DFT results

Compound  Symmetry  Method  Result
PtCu4Ag  P-1  r2SCAN  resistivity times mean free path along worst axis 10.9 ×10⁻¹⁶ Ω m²
Zr2TiGa2  P4/mbm  r2SCAN  resistivity times mean free path along worst axis 42.6 ×10⁻¹⁶ Ω m²
SrAcPt2  Amm2, orthorhombic  r2SCAN  resistivity times mean free path along worst axis 21.0 ×10⁻¹⁶ Ω m²
ScCoBC  P4/nmm  r2SCAN  resistivity times mean free path along worst axis 84.4 ×10⁻¹⁶ Ω m²
BaPd<sub>2</sub>SnAs  P4/nmm  r2SCAN  resistivity times mean free path along worst axis 23.0 ×10⁻¹⁶ Ω m²
Ba<sub>3</sub>Pt<sub>4</sub>Ga<sub>4</sub>  Cmcm  r2SCAN  resistivity times mean free path along worst axis 37.9 ×10⁻¹⁶ Ω m²
Ag<sub>3</sub>In<sub>4</sub>  P6/mmm  r2SCAN  resistivity times mean free path along worst axis 12.2 ×10⁻¹⁶ Ω m²
Ca2PtScO6  P21/c  r2SCAN  resistivity times mean free path along worst axis 55.6 ×10⁻¹⁶ Ω m²; spin polarisation of current -99 %
La<sub>2</sub>GeTe  R-3m  r2SCAN+rVV10  resistivity times mean free path along worst axis 288 ×10⁻¹⁶ Ω m²
MnPtZn  P-62m  r2SCAN  resistivity times mean free path along worst axis 27.5 ×10⁻¹⁶ Ω m²
Sr<sub>2</sub>YSe<sub>3</sub>  P-3m1  r2SCAN+rVV10  resistivity times mean free path along worst axis 137 ×10⁻¹⁶ Ω m²
La6CoRh2Ir  R3  r2SCAN  resistivity times mean free path along worst axis 36.0 ×10⁻¹⁶ Ω m²
LiIrGe  P4/nmm  r2SCAN  resistivity times mean free path along worst axis 77.9 ×10⁻¹⁶ Ω m²
Mg3IrAg2  Cmmm  r2SCAN  resistivity times mean free path along worst axis 15.0 ×10⁻¹⁶ Ω m²
Mg<sub>8</sub>Ga<sub>2</sub>Al  Immm  r2SCAN  resistivity times mean free path along worst axis 15.6 ×10⁻¹⁶ Ω m²
La2Ag6Zn  P-3m1  r2SCAN  resistivity times mean free path along worst axis 15.3 ×10⁻¹⁶ Ω m²